Computed values

Calculations on Mg substituting for Ag (next to 12 Ag) in LiAg7 (space group Fm-3m) (1 in 28) with LDA yield a unit-cell edge length a of 7.963 Å, a mean distance between the dopant and its 12 nearest neighbours of 2.814 Å and a lattice volume change on a per-atom basis of 0.020 %.
Calculations on the (0001) surface of rhombohedral YOF (space group R-3m) (6.3 Å film) with GGA-PBE yield a surface formation energy of 1.04 J/m2.
With PBE+D3(BJ), we obtain for the (11$\bar{2}$0) facet of Al$_4$InP$_3$As$_2$ (space group R3m) (d$_{slab}$ = 8.0 Å) (remark: doubtful: it includes the strain energy of another functional's geometry) a surface formation energy of 0.99 J/m2.
Calculations on a neutral N interstitial in Hf7ZrC8 (space group P4/mmm) (32-atom cell) with GGA-PBE yield a maximum atomic displacement in the host lattice of 0.581 Å.
With GGA-PBEsol, we obtain for a neutral nitrogen vacancy (V$_{N}$) (next to 6 Sc) in In$_2$Sc$_2$YN$_5$ (space group R$\bar{3}$m) (calculated in a cell of 30 atoms) an average outward displacement of the defect's nearest neighbors of 0.114 Å and a maximum atomic displacement in the host lattice of 0.120 Å.
With GGA-PBEsol, we obtain for PbCaS$_2$ (space group R$\bar{3}$m) a calculated minimum vertical band gap of 1.613 eV.
Calculations on Al3As2Sb (space group I-4m2) with MS2 yield a m$_e$* of 0.34 mₑ.
Calculations on the (110) surface of WMoN (space group I41md) (7.5 Å film) with GGA-PBEsol yield a surface formation energy of 3.03 J/m2.
With rev-vdW-DF2, we obtain for a neutral Sc vacancy in Sc2Ge2Te5 (space group P-3m1) (36-atom cell) (remark: doubtful: the moment doesn't fit the electron count, so bands are partly filled on this k-mesh) a net spin magnetisation per cell of 0.778 Bohr magnetons and a highest spin magnetic moment among all atomic sites of 0.125 Bohr magnetons.
Calculations on Ga$_3$PN$_2$ (space group P$\bar{1}$) with GGA-PBEsol yield a V/N of 14.2 Å^3/atom.
Calculations on a neutral sulfur antisite on the bismuth site (S$_{Bi}$) in sodium bismuth sulfide (space group R$\bar{3}$m) (calculated in a cell of 28 atoms) with GGA-PBE yield an average outward displacement of the defect's nearest neighbors of -0.003 Å and a maximum atomic displacement in the host lattice of 0.412 Å.
With GGA-PBE, we obtain for a 2D slab of ZrSnS$_4$ an ionisation energy of 6.47 eV.
With GGA-PBEsol, we obtain for the (100) surface of Al5PAs4 (space group I-4) (4.5 Å film) an average nearest-neighbor distance ⟨d$_{NN}$⟩ of 2.400 Å, an extent of the slab's atomic coordinates along the surface normal of 3.589 Å and a minimum nearest-neighbour distance of 2.385 Å.
With GGA-PBEsol, we obtain for the (010) facet of Ga$_2$AlAs$_3$ (space group Cmc2$_1$) (d$_{slab}$ = 10.4 Å) an electron affinity (EA) of 3.95 eV.
Calculations on the (100) facet of hafnia (space group P4$_2$/nmc) (d$_{slab}$ = 8.8 Å) with HSE06@PBE yield an electron affinity (EA) of 1.32 eV. As measured, HfO2 (phase not stated) has an electron affinity of 2.7 eV.
Calculations on a sheet of HfTe2 (space group P-3m1) (2 layers) with vdW-DF-cx yield a DOS within ~0.2 eV of E$_F$ of 0.277 states/eV per atom.
With GGA-PBEsol, we obtain for MoTi$_3$Zr$_2$N$_6$ (space group Cm) an enthalpy of formation of -1.67 eV/atom.
Calculations on a tantalum-for-vanadium substitution (Ta$_{V}$) in CrVCSi (space group R3m) (doped with 25% tantalum) with GGA-PBEsol yield a DOS within ~0.4 eV of E$_F$ of 0.888 states/eV per atom, a net spin magnetisation per cell of 0.000 Bohr magnetons and a highest spin magnetic moment among all atomic sites of 0.000 Bohr magnetons.
With LAK, we obtain for Sn$_2$GeSi$_5$ (space group R3m) a DOS within ~0.4 eV of E$_F$ of 0.018 states/eV per atom.
With r²SCAN, we obtain for the (110) surface of Ta (space group Im-3m) (4.6 Å film) an electron work function of 4.69 eV. Experiment gives it a work function of 4.8 eV (bcc, single crystal, (110) face, thermionic emission).
Calculations on a germanium-for-nitrogen substitution (Ge$_{N}$) in a sheet of boron nitride (1 in every 16 substituted) with optB86b-vdW yield an ionisation energy of 5.34 eV.
Calculations on Mo$_6$W (space group C2/m) with PET-OMAD-S (machine-learned potential) yield a V/N of 15.4 Å^3/atom.
Calculations on a lanthanum-for-strontium substitution (La$_{Sr}$) in Cd$_2$SrAs$_2$ (space group P$\bar{3}$m1) (biaxially strained by +1.2% in the ordered crystal's own (0001) plane, 1 out of 6) with GGA-PBE (remark: doubtful: it includes the strain energy of another functional's geometry) yield an energy of substitution of 0.05 eV.
With GGA-PBE, we obtain for a selenium-for-sulfur substitution (Se$_{S}$) in zincblende calcium sulfide (1 in every 16 substituted) a unit-cell edge length a of 6.325 Å, a mean distance between the dopant and its 4 nearest neighbours of 2.837 Å and a lattice volume change on a per-atom basis of 0.820 %.